Calculated properties

| Crystal | Symmetry | System | Functional | Remark | Surface energy σ [J m-2] | observed |
|---|---|---|---|---|---|---|
| WMoC2 | P-3m1 | (10-10) surface, 7.6 Å film | DFT (PBE) | - | 2.33 | - |
| Si₂CGe | P3m1, no. 156 | (11-20) surface plane, t_film = 5.2 Å | DFT (LDA) | doubtful: it includes the strain energy of another functional's geometry | 0.93 | - |
| SrAgCoAs₂ | P4/nmm, no. 129 | (1 0 0) surface plane, t_film = 8.7 Å | DFT (PBE) | - | 0.81 | - |
| L12 Pd₃Fe | - | (1 1 1) surface plane, t_film = 8.8 Å | MACE-MPA-0 (machine-learned potential) | - | 1.41 | - |
| Ti₃MoN₂ | Imm2, no. 44 | (0 1 0) surface plane, t_film = 4.1 Å | DFT (r2SCAN) | - | 1.93 | - |
| GaBP₂ | R3m, no. 160 | (11-20) surface plane, t_film = 7.0 Å | DFT (LDA) | - | 0.90 | - |
| In₃NAs₂ | I-4m2, no. 119 | (1 0 0) surface plane, t_film = 8.1 Å | DFT (r2SCAN) | - | 0.57 | - |
| Pd (palladium) | Fm-3m, no. 225 | (1 1 1) surface plane, t_film = 6.8 Å | PET-OMAD-S (machine-learned potential) | - | 1.56 | Pd (fcc, Fm-3m): mean surface energy 2.1 J/m² |